First-principles data

TaCp adsorbed on Si-terminated TaSi2(10-12) precovered with 11.8 Si per nm², cell cross-section 1.53 nm^2 by r2SCAN+rVV10//rev-vdW-DF2 (remark: the same calculation in rev-vdW-DF2 missed its lab check on clean surfaces) -> ΔE_f (vs. Ta(s), CH₄(g), H₂(g)) 3.57 eV, change in adsorption energy relative to the clean surface (positive = weaker binding) -0.46 eV